DFT results

Bi(SO₃)F (space group P2₁/m) / HSE06 / computed smallest direct band-gap energy E_g,dir: 4.93 eV
CrSiF₆ (space group P1̄) / r2SCAN+U+rVV10 / formation energy from the elements: -3.16 eV atom⁻¹
Ba2LuH3O2 (space group Cccm) / r2SCAN / density: 6.04 g/cm^3 / cohesive energy per atom: 4.52 eV atom⁻¹
Hf₇AsO₁₆ (space group P1) / HSE06 / computed E_g^SOC: 3.08 eV
Sc2Mo3O12 (space group R-3c) / r2SCAN / depth of the hole polaron level: 1.64 eV / self-trapped hole (STH) binding energy: 0.60 eV
BaGeSe₂ (space group Pbcm) / HSE06 / computed smallest direct band-gap energy E_g,dir: 2.09 eV / computed E_g^SOC: 2.04 eV
Cu₄TiTe₄ (space group P4̄3m) / r2SCANh / computed smallest direct band-gap energy E_g,dir: 1.70 eV / computed E_g^SOC: 1.58 eV / density: 6.28 g/cm^3
Cs₂Rb₂Ge₂Ta₂Si₂O₁₅ (space group C2) / r2SCAN / average volume per atom: 16.8 Å3/atom